First-principles data

crystal; system; theory; remark; result
Ag adatom on a free-standing graphene monolayer with one missing C atom; -; rev-vdW-DF2 on r2SCAN+rVV10 geometries; the same calculation in r2SCAN+rVV10 missed its lab check; "Eb at the lowest-energy site, relative to the free atom (positive = bound) 1.83 eV; transition-state energy for penetration relative to the free atom 1.03 eV; ΔE at the most stable site, relative to an adatom on the defect-free sheet -1.66 eV; energy relative to an adatom on the pristine sheet at the transition state for passing through 1.20 eV"
Pca2_1 ZrO₂ (101) slab in vacuum (8 cation layers); polar axis c, bare; r2SCAN+rVV10; "the same calculation in HSE06 missed its lab check; it may have no barrier to the lower form; only metastable; the k-mesh can miss a band edge"; "ionization energy from the bulk VBM at the positive polar surface 5.95 eV; IP (bulk VBM, P⁻ surface) 7.62 eV"
the first transition state in the aqueous cleavage of the Si-Si bond of SiH2(OH)-Si(GeH3)3 (a cluster model of SiGe) by HF; "3 further explicit waters, etchant at 1 mol/L, associative path; at this point: Si-F forms and 2 H transfers"; B3LYP-D4/C-PCM; -; "distance between the central Si and the leaving Si 2.368 angstrom; imaginary frequency magnitude 546 1/cm; internuclear distance of the nascent Si–F bond 1.941 angstrom; angle of the bond being formed to the leaving-group bond 87 degrees"
clean Cu(111); "RuO4 adsorbed on a full inhibitor layer of pyrrole (bound by pyrrole → C4H4N* + ½ H2; 4.0 per nm²), 1.48 nm² cell, gas at 10 Pa"; transition-state theory on optB88-vdW//r2SCAN+rVV10; "not checked against measurements; with estimated vibrations"; log₁₀ of the equilibrium fractional surface coverage of the undissociated molecule at 250 °C, reactions excluded 0.0
Cu(acac)2 adsorbed on hydroxylated α-Al2O3(0001), with 15.3 bridging OH per nm²; coverage 0.73 per nm², intact; r2SCAN+rVV10; -; "shortest Cu(adsorbate)-O(surface) bond length 2.42 angstrom; closest H···O hydrogen-bonding contact, surface O-H as donor 1.87 angstrom; largest change in d(Cu–O) from the free to the adsorbed molecule 0.027 angstrom"
titanium cluster (n = 4) on a bare WC(0001) substrate with an tungsten-terminated surface; unreacted with the surface; PBEsol; the same calculation in r2SCAN+rVV10 missed its lab check; energy of the heaped or upright form less the flat-lying form 2.60 eV
bare Mo(110); "reaction Mo(PhEt)2 → Mo(PhEt)* + PhEt* (Mo(PhEt)2 = bis(ethylbenzene)molybdenum) at a full inhibitor layer of ethanol (bound by EtOH → C2H5O* + ½ H2; 5.9 per nm²), 1.54 nm² cell"; optB88-vdW//r2SCAN+rVV10; "not checked against measurements; from a constrained structure, not a true saddle; the inhibitors move aside, over an unknown barrier; the top may be a constrained point on the way into the layer"; "transition-state level, with the zero of energy at the separated reactants 3.92 eV; activation energy from the adsorbed state 4.56 eV; shift of the transition-state energy by the inhibitor, inhibited less uninhibited surface, each at its best site 6.85 eV"
h-boron nitride; Ti substituting for B (Ti_B); DD-RSH-CAM; this method missed its lab check; max. stable charge state q 1 e